DFT results

| Formula | Space group | Case | Theory | Remark | Result |
|---|---|---|---|---|---|
| Cr₅La₃O₁₄Ti | P321, No. 150 | - | PBE+U | - | volume 13.4 Å³ per atom |
| AlAs₂Ga₂Sb | Cm, No. 8 | - | PET-MAD-S 1.6 (machine-learned potential) | - | volume 24.8 Å³ per atom |
| WNb2CrN4 | P-3m1 | - | r²SCAN | not the ground state | density of states within about 0.2 eV of the Fermi level 0.188 states/eV per atom; spin polarisation near the Fermi level 9.55 %; largest spin moment on one atom 2.635 μB |
| LiNaS₂ | P3m1, No. 156 | +1.5% biaxial strain in the (0001) plane | GGA-PBEsol | doubtful: the differences between the cells may be largely numerical noise or rounding | hole mass (harmonic mean over directions) 1.337 m_e |
| AlAs₂Ga₂P | P3m1, No. 156 | - | GGA-PBE | - | formation energy -0.42 eV per atom |
| CoCuPt₂ | R3m, No. 160 | - | PET-OMat-S (machine-learned potential) | - | bulk modulus 199 GPa |
| rock-salt europium monosulfide | Fm3̄m, No. 225 | - | GGA-PBEsol | doubtful | density of states within about 0.2 eV of the Fermi level 0.710 states/eV per atom; spin polarisation near the Fermi level 82.33 % |
| AsLi₂MgO₈PPb | P3, No. 143 | - | revPBE+D3(BJ) | - | electron effective mass 0.75 electron masses |
| CoFePd₂ | P4/mmm, No. 123 | - | EAM (force field) | - | bulk modulus 186 GPa |
| HfO₈RuTi₂ | C2/m, No. 12 | - | GGA-PBEsol | - | formation energy -2.69 eV per atom |
| Mg₂N₄SiSn | I4̄, No. 82 | at 4 GPa | GGA-PBEsol | - | theoretical smallest direct gap 2.552 eV |
| AgLiNa₆S₄ | C2/m, No. 12 | -1% biaxial strain in the (010) plane | GGA-PBEsol | - | longest distance from Na to its first shell of neighbours 3.525 Å; strain normal to the (010) plane 0.972 % |
| PbZnSSe | P-6m2 | - | PBE+rVV10L | doubtful | density of states within about 0.2 eV of the Fermi level 0.310 states/eV per atom |
| MoO₉W₂ | Cmmm, No. 65 | +3% biaxial strain in the (001) plane | GGA-PBEsol | - | longest distance from O to its first shell of neighbours 1.952 Å; strain normal to the (001) plane -0.334 % |
| ZrTi3O8 | P-4m2 | -2.4% biaxial strain in the (110) plane | r²SCAN | - | strain normal to the (110) plane 2.698 % |
| Bi2OSe2 | - | sheet, on the lattice of Bi2OS2 | HSE06@PBE | - | ionization energy 5.67 eV |
| AlInO₃ | R3c, No. 161 | +4.5% biaxial strain in the (0001) plane | GGA-PBE | - | electron effective mass 0.23 electron masses |
| Sr2TiNbO6 | P4/mmm | +2.25% biaxial strain in the (001) plane | GGA-PBE | - | volume 13.3 Å³ per atom |
| C₄TaZr₃ | Pm3̄m, No. 221 | - | AM05 | - | density of states within about 0.2 eV of the Fermi level 0.213 states/eV per atom |
| NbVNi6 | C2/m | -1% uniaxial strain along [001] | vdW-DF-C09 | - | theoretical band gap 0.00 eV |
| Ag₁₀CoO₁₂Pb₃ | C2, No. 5 | - | r²SCAN | - | magnetic moment 0.14 μB per atom |
| C₅Si₄Zr | Imm2, No. 44 | - | GFN1-xTB (tight binding) | doubtful | hole mass (harmonic mean over directions) 3.956 m_e |
| InO₆ScZn₃ | R3m, No. 160 | +3% uniaxial strain along [11-20] | r²SCAN | - | volume 12.6 Å³ per atom |
| KLaO₆Ti₂ | Amm2, No. 38 | - | GGA-PBEsol | - | electron effective mass 0.97 electron masses |